| compound | symmetry | method | colour CIELAB (L*) | colour CIELAB (a*) | colour CIELAB (b*) | colour CIELAB (C*) |
|---|---|---|---|---|---|---|
| cubic Sc₂NiCu | Fm3̄m, #225 | r2SCAN meta-GGA | 68 | -3 | 2 | 4 |
| trigonal Mo₂Cr | P3̄m1, #164 | r2SCAN meta-GGA | 83 | 3 | 4 | 5 |